Computed values

Q: What does r2SCAN meta-GGA give for Zr₄O (space group Pm-3m)?
A: The λep is 0.418 and the mean free path le of conduction electrons at 300 K is 5.831 nm.

Task: estimate the r2SCAN meta-GGA result for WCuAl (space group Imma).
Answer: λep 0.242 and mean free path le of conduction electrons at 300 K 8.994 nm

Q: What does r2SCAN meta-GGA give for TiNb2WP4 (space group Pmm2) (remark: doubtful)?
A: The λep is 0.111 and the mean free path le of conduction electrons at 300 K is 16.41 nm.

Task: estimate the GGA-PBEsol result for scandium monosilicide (ScSi) (space group Pnma).
Answer: λep 0.208 and mean free path le of conduction electrons at 300 K 9.511 nm

Task: estimate the GGA-PBEsol result for InAuNiSn (space group P3m1) (-0.75% biaxial strain in the (11-20) plane).
Answer: λep 0.370 and mean free path le of conduction electrons at 300 K 12.49 nm

Task: estimate the GGA-PBEsol result for platinum monoboride (PtB) (space group Pnma).
Answer: λep 0.367 and mean free path le of conduction electrons at 300 K 8.723 nm

Task: estimate the GGA-PBEsol result for YZrLi₂ (space group Fm-3m) (on the lattice of YZrZn2).
Answer: λep 0.571 and mean free path le of conduction electrons at 300 K 2.358 nm

Q: What does GGA-PBEsol give for TaGeSi (space group Fdd2) (on the lattice of MoGeSi)?
A: The λep is 0.373 and the mean free path le of conduction electrons at 300 K is 8.448 nm.